Simulation summary

Crystal & Symmetry & System & Theory & Remark & Result \\
\hline
Si0.5Ge0.5(100)-(2×1):Cl (1 Cl per dimer atom) & - & reaction PCl3 → PCl2* + Cl* (opening one of the surface's Si-Ge bonds), 1.22 nm² cell & r2SCAN+rVV10 & this method missed its lab check on barriers; one random arrangement of the alloy & activation energy from the adsorbed state 2.06 eV; ΔETS (vs. separated reactants) 1.75 eV \\
bare (111) face of copper & - & reaction Mo(cht)(CO)3 → C10H7MoO3* + H* (by C-H scission; Mo(cht)(CO)3 = tricarbonyl(cycloheptatriene)molybdenum), 0.88 nm² cell, gas at 10 Pa & transition-state theory on optB88-vdW//r2SCAN+rVV10 & r2SCAN+rVV10 missed its lab check on sticking probabilities; assumes that the H is carried off; crowded by its periodic images; the adsorbed molecule has a nearly broken bond & log10(r_net / s⁻¹) per site at 150 °C, competing reactions neglected 1.1; log10(r_net / s⁻¹) per site at 250 °C, competing reactions neglected 0.6; log10(r_net / s⁻¹) per site at 350 °C, competing reactions neglected 0.4; log10(r_net / s⁻¹) per site at 450 °C, competing reactions neglected 0.2 \\
isolated neutral Ag–I atom pair & - & lowest electronic state found & scalar-relativistic r2SCAN & - & energy spacing of the two most stable electronic configurations identified at an interatomic distance of 0.35 Å 0.49 eV; energy spacing of the two most stable electronic configurations identified at an interatomic distance of 0.4 Å 0.45 eV; energy spacing of the two most stable electronic configurations identified at an interatomic distance of 0.45 Å 0.96 eV; energy spacing of the two most stable electronic configurations identified at an interatomic distance of 0.6 Å 0.35 eV; energy spacing of the two most stable electronic configurations identified at an interatomic distance of 0.7 Å 0.15 eV; energy spacing of the two most stable electronic configurations identified at an interatomic distance of 0.8 Å 0.10 eV \\
bare (0001) face of cobalt & - & reaction Hf(NMe2)4 → Hf(NMe2)3* + NMe2* (Hf(NMe2)4 = tetrakis(dimethylamido)hafnium) at a full inhibitor layer of 3-hexyne (bound by hexyne → C6H9* + ½ H2; 3.4 per nm²), 1.47 nm² cell & optB88-vdW//r2SCAN+rVV10 & not checked against measurements; from a constrained structure, not a true saddle & ΔETS (vs. separated reactants) 2.64 eV; activation energy from the adsorbed state 3.60 eV \\
gas-phase dissociation 4-MeOC6H4NH2⁻ (in loosely held pieces) → C7H7O (SMILES COc1cc[c]cc1) + NH2⁻ & - & parent molecule: 4-methoxyaniline & ωB97M-V//ωB97X-D3(BJ) & not checked against measurements; the ion is at best metastable & dissociation energy at 0 K 3.22 eV \\
hydroxylated m-ZrO2(-111) slab with 4.5 bridge-bonded OH per nm² of surface & - & surface Zr atom (bonded to 8 O; 1.9 Å below the adsorbate-free surface's top heavy atom) beside reacted B2H6 (rearranged), coverage 0.75 per nm² & r2SCAN ΔSCF on r2SCAN+rVV10 geometries & its lab check passed, but had no case like this; its calibration, in a metal, may not carry over; other products may be lower; less sure for a transition metal in a compound & Zr 3d5/2 BE (vs. E_vac of the adsorbate-free surface, one-point calibration to experiment) 186.33 eV \\
GaAs (gallium monoarsenide) & - & substitutional rhodium on the gallium site, with the pure elements as reservoirs & rev-vdW-DF2 with HSE06 band edges & not checked against measurements & formation energy (EF = Eg/2) 1.71 eV; thermodynamically stable charge state at EF = E_VBM + Eg/2 0.00 e \\
polar orthorhombic (Pca21) HfO2 with Ba on 3.12% of the cation sites and compensating vacancies on 1.56% of the O sites & - & clamped to the polar phase's (001) plane at +1% biaxial strain, in its own lowest orientation, one quasi-random Hf31BaO63 cell & r2SCAN+rVV10 & not checked against measurements & relative energy with respect to the ferroelectric Pca2_1 film -5.8 meV per formula unit \\
gas-phase ligand exchange RhCp(CO)2 + AlCl3 → RhCl(CO)2 + AlCpCl2 & - & - & transition-state theory with Eckart tunneling on ωB97M-V//ωB97X-D3(BJ) & not checked against measurements; in ωB97M-V at 300 °C it's limited by the products' separation, so only an upper bound & log10(k∞/cm³ molecule⁻¹ s⁻¹) at 100 °C -29.2; log10(k∞/cm³ molecule⁻¹ s⁻¹) at 200 °C -24.7; log10(k∞/cm³ molecule⁻¹ s⁻¹) at 300 °C -21.8; log10(k∞/cm³ molecule⁻¹ s⁻¹) at 400 °C -19.8 \\
GaAs (space group F-43m) doped with Ge to 1.4×10²¹ cm⁻³ (6.25% substitution of Ga) & - & periodic array of neutral dopants, at the undoped r2SCAN lattice, no spin-orbit coupling & LAK on r2SCAN geometries & the same calculation in HSE06 missed its lab check & calculated band-gap change ΔEg for jellium electron doping of the pure host to the same carrier concentration -0.011 eV \\
α-cristobalite SiO2(101) with single silanols (one OH per surface Si) at 4.9 per nm² & - & reaction O-H* + AlCl3 → O-AlCl2* + HCl (first ligand exchange), 1.63 nm² cell & ωB97M-V//r2SCAN+rVV10 with a CCSD(T) cluster correction & r2SCAN+rVV10 missed its lab check on barriers; a lower path may exist & activation barrier relative to the adsorbed state 0.63 eV; relative energy of the transition state (zero = separated reactants) -1.04 eV; ΔE‡_rev (adsorbed products) 0.64 eV; overall activation energy, largest rise from any state to a later one, with desorption included 0.70 eV \\
H-terminated Si(001)-(2×1) except at the reaction site & - & reaction SiCl2(g) → SiCl2* (addition to dangling bonds; the Si atom bridges the two sites) at the two atoms of one dimer (bare Si and bare Si), 2.36 nm² cell & HSE06-D3(BJ)//r2SCAN+rVV10 & not checked against measurements & overall reaction energy, from the separated reactants to the product -2.86 eV \\
tetragonal (P42/nmc) ZrO2 with Ge on 6.25% of the cation sites & - & clamped to the polar phase's (001) plane at -2% biaxial strain, in its own lowest orientation, one quasi-random Zr30Ge2O64 cell & r2SCAN+rVV10 & - & unit-cell volume per cation site 32.82 Å3; mean biaxial stress (tension positive) -6.5 GPa \\
gaseous c-C4H3F5⁺ & - & doublet, cation of: 1,1,2,2,3-pentafluorocyclobutane & ωB97X-D3(BJ) & - & length of the shortest C-F bond 1.283 Å; largest carbon–fluorine bond length 1.352 Å; shortest C–C bond length 1.506 Å; C–H bond length 1.093 Å \\
F segregated at the fcc Ir Σ5 (310)[001] symmetric tilt GB & - & substituting for Ir, 1.07 solute atoms per nm² & r2SCAN + Landauer transport & this method missed its lab check on pure metals' clean boundaries; may not be converged & segregation-induced change in GB specific resistance 0.008 fΩ m²; area-specific resistance 0.798 fΩ m²; mean probability of electron backscattering at the interface 62.0 %; G/A (Landauer) 0.7772 ×10¹⁵ S/m² \\
Se monovacancy in free-standing puckered SnSe monolayer & - & - & dielectric-dependent range-separated hybrid r2SCAN & one charge is never the lowest in HSE06 (negative U); an unsure charge correction; such values missed their lab check & ε(−1/−2) − Ev 1.29 eV; Ec − ε(−1/−2) 0.90 eV; ε(-1/-2) vs. vacuum -3.79 eV \\
decomposition of surface-bound BH2Cl to surface-bound BHCl and hydrogen adatom on Mo(111) & - & - & harmonic transition-state theory on rev-vdW-DF2 & this method missed its lab check on barriers; the barrier may be far too high, as the path may not begin at the reactant's lowest pose; a reactant or product has no intact minimum; further bonds break past the saddle & base-10 logarithm of the forward reaction rate constant in s⁻¹ at 200 °C 9.7; base-10 logarithm of the forward reaction rate constant in s⁻¹ at 300 °C 10.3; base-10 logarithm of the forward reaction rate constant in s⁻¹ at 400 °C 10.8; reactive sticking coefficient at 300 °C (log10) 0.0 \\
α-PbO2-type TiO2 with 3 Ga and 3 Ta both substituting for Ti per 8 formula units & - & one quasi-random cell, stress-free & r2SCAN+rVV10 & this method missed its lab check; these methods wrongly put other TiO2 phases below rutile; the α-PbO2-type cell's phonons weren't tested & energy difference ΔE relative to the rutile structure -13.0 meV per formula unit \\
N-substituted 4H-SiC (P63mc, dopant concentration 7.6×10²⁰ cm⁻³, 1.56% of Si positions) & - & periodic array of neutral dopants, site beside 4 C (quasi-cubic), at the undoped r2SCAN lattice, site symmetry m, no spin-orbit coupling & r2SCAN meta-GGA & not checked against measurements; another form is close in energy, and other methods may prefer it & calculated mean energy of the majority-spin N p level in the gap (above the valence band edge) 0.85 eV; calculated bottom of the majority-spin N p level in the gap (above the valence band edge) 0.72 eV; calculated top of the majority-spin N p level in the gap (above the valence band edge) 0.91 eV; occupation of the majority-spin N-p level between the VBM and CBM 100 %; share on N of the majority-spin N p level in the gap 35 % \\
amorphous InGaZnO4 of low density (4.75 g/cm³) & - & Ga atom (bonded to 4 O; 3.09 Å from the defect) at interstitial H (charge -1; as H on metal; nearest metals Ga at 1.7 Å, Zn at 1.8 Å, Ga at 3.1 Å, In at 3.4 Å and In at 3.5 Å) & r2SCAN meta-GGA & not checked against measurements; a learned potential made the glass; usually not the lowest form at this charge; without the cell's charged background, about 0.2 eV higher per unit of positive charge; with the core hole its sign may differ & Ga 1s binding energy shift without final-state effects, relative to the Ga average in the defect-free film -0.35 eV; initial-state Ga 1s core-level shift (CLS) from the same atom's binding energy in the pristine structure -0.31 eV \\
reaction Ni(tmeda)Cl* → NiCl* + tmeda* on Ni/Si-terminated NiSi(111) & - & tmeda: tetramethylethylenediamine & r2SCAN+rVV10//rev-vdW-DF2 & the same calculation in rev-vdW-DF2 missed its lab check & Ea from the adsorbed reactant 0.66 eV \\
reaction SiHFBrI(g) + e⁻ → SiFBrI⁺(g) + H⁻(g) + e⁻ & - & - & B2GP-PLYP-D3(BJ)//ωB97X-D3(BJ) & not checked against measurements & thermochemical reaction threshold ΔE(0 K) 10.88 eV \\
ZrN (zirconium(III) nitride) & Fm-3m, no. 225 & W in solid solution, rich limits set by the pure elements or spontaneous vacancies, ignoring other compounds & r2SCAN meta-GGA & this method missed its lab check & activation energy for Zr-vacancy-mediated diffusion at equilibrium under Zr-rich conditions, referenced to the most stable site 5.87 eV; Q (V_Zr mechanism, equilibrium, N-rich, from the most stable site) 3.65 eV \\
amorphous ternary oxide containing indium and gallium in a mole ratio of 3 to 1 & - & O atom (bonded to 3 In and 1 Ga; 2.91 Å from the defect) (the lower in shift of 2 such) at an O vacancy holding one H (charge +1; as H on metal; the missing O was bonded to 3 In and 1 Ga; nearest metals In at 2.0 Å, In at 2.2 Å, In at 2.3 Å, Ga at 2.9 Å and In at 3.7 Å) & r2SCAN meta-GGA & not checked against measurements; a learned potential made the glass; without the cell's charged background, about 0.2 eV higher per unit of positive charge; with the core hole its sign may differ & O 1s binding energy shift without final-state effects, relative to the O average in the defect-free film 0.03 eV; initial-state O 1s core-level shift (CLS) from the same atom's binding energy in the pristine structure 0.27 eV \\